| Compound | Space group | Case | Method | Result |
|---|---|---|---|---|
| NbPtNi2Si4 | Pm | - | PBEsol | D_calc 7.700 g/cc; avg. NN distance r_NN 2.329 Å; a-axis length 5.100 Å; lattice parameter b 3.491 Å; cell length c 6.454 Å; conventional unit cell angle β 103.7 degrees |
| SiTa | I-4m2 | - | r2SCAN+rVV10 | density of states N(E) averaged over approximately E_F ± 0.2 eV 0.480 states/eV per atom; average v_F 6.859 10⁵ m/s |
| Mg7Ti | Fm-3m | - | PBEsol | density of states N(E) averaged over approximately E_F ± 0.2 eV 0.603 states/eV per atom; spin polarization near the Fermi level -41.73 %; maximum local spin moment 0.909 μ_B |
| LiAuCl2 | P4/mmm | - | PBEsol | D_calc 6.490 g/cc; avg. NN distance r_NN 2.805 Å; a-axis length 3.225 Å; cell length c 6.762 Å; average of the 8 shortest interatomic distances from the Au site 2.911 Å |
| AuAg3In2 | P-6m2 | pressure: 8 GPa | r²SCAN | density of states N(E) averaged over approximately E_F ± 0.2 eV 0.200 states/eV per atom |
| Nb6ZnSn | Pm-3 | - | MACE-MPA-0 (machine-learned potential) | speed of sound (longitudinal, polycrystalline) 4.710 km s⁻¹; polycrystalline transverse sound velocity 2.562 km s⁻¹; elastic Debye temperature θ_D 323.5 K |
| WMo3S6Te2 | Imm2 | (010)-plane biaxial strain: +1.5% | r2SCAN+rVV10 | average electron effective mass 0.49 mₑ |
| KTlH4N2 | Pm | - | LDA | lowest q = 0 optical phonon frequency ν_opt (minus sign if imaginary) -298.3 cm^-1; mean electronic dielectric constant ε_∞ 5.309; n_∞ (orientational average) 2.304 |